Computed values

Crystal  Space group  System  Functional  Remark  Maximum atomic displacement in the host lattice [angstrom]
Na3BS3  C2/c, No. 15  F_i^{0} defect, calculated in a cell of 28 atoms  DFT (r2SCAN)  -  0.613
Pt5S4Se3Te3  P3m1, No. 156  Te_i^{0} defect, calculated in a cell of 45 atoms  r2SCAN+D3(BJ)  doubtful: the cell, or its vacuum, may be too small for this result  0.959
Zr5CSb3  P63/mcm  neutral Zr vacancy (17-fold site), 36-atom cell  DFT (r2SCAN)  -  0.157
ZrLaGe  P4/nmm, No. 129  V_La^{0} defect, calculated in a cell of 24 atoms  DFT (r2SCAN)  -  0.185
Pd2AuSe3  P-3m1  neutral Pd interstitial, 36-atom cell  DFT (r2SCAN)  -  0.238
ScPbIO6  P312  neutral I interstitial, 27-atom cell  DFT (r2SCAN)  -  1.582
Rh3IrY2Ge4  P-4m2, No. 115  Ir_i^{0} defect, calculated in a cell of 30 atoms  DFT (r2SCAN)  -  0.455
Si6Ge5Sn  Pm  neutral Li interstitial, 24-atom cell  DFT (r2SCAN)  -  0.086
Mg2ScSbO6  R3  neutral Sc interstitial, 40-atom cell  DFT (r2SCAN)  -  0.496
MgK2C2O6  R-3m, No. 166  H_i^{0} defect, calculated in a cell of 33 atoms  DFT-PBEsol  -  0.765
Ta7Cr  R-3m  neutral B interstitial, 32-atom cell  DFT (r2SCAN)  -  0.455
MoHfN2  P-6m2, No. 187  Hf_i^{0} defect, calculated in a cell of 32 atoms  DFT-PBEsol  -  1.742
Ir2CaBa3O9  P-3m1, No. 164  N_i^{0} defect, calculated in a cell of 30 atoms  DFT (r2SCAN)  -  0.834
Pd3Sb2S2  I2_13, No. 199  Sb_S^{0} defect, calculated in a cell of 28 atoms  DFT (r2SCAN)  -  0.158
Mn2ZrLiSe6  P-3m1, No. 164  Zr_i^{0} defect, calculated in a cell of 30 atoms  r2SCAN+rVV10  -  0.284
ScYO2  R-3m, No. 166  O_i^{0} defect, calculated in a cell of 28 atoms  DFT (r2SCAN)  -  0.213